Calculated properties

* TaW2 [Fmmm, #69], ε_biax = +1.2% in the (001) plane: GGA-PBE atomic volume 16.9 Å³/atom
* ordered Sn0.5Ge0.5 [P6_3mc, #186]: GFN1-xTB (tight binding) atomic volume 28.3 Å³/atom